{"compound": "BiGa3N4", "space_group": "#25", "method": "GFN1-xTB (tight binding)", "lowest q = 0 optical phonon frequency ν_opt (minus sign if imaginary) [cm⁻¹]": 59.97}
{"compound": "BaZrHf2O7", "space_group": "#5", "method": "SevenNet-0 (machine-learned potential)", "lowest q = 0 optical phonon frequency ν_opt (minus sign if imaginary) [cm⁻¹]": 27.56}